Calculated properties

When a surface Rh atom (bonded to 9 Rh, and to Cl and Al of the adsorbate; 0.1 Å above the adsorbate-free surface's top heavy atom) beside reacted AlMe2Cl (split into CH3AlCl (on Rh) and CH3 (on Rh)) on pristine rhodium (111) substrate (θ = 1.01 nm⁻²) is calculated with r2SCAN on r2SCAN+rVV10 geometries (remark: other products may be lower), the Bader charge of Rh (ground state) is 0.04 e and the Bader charge of Rh (with the core hole, counting its charge) is -0.07 e.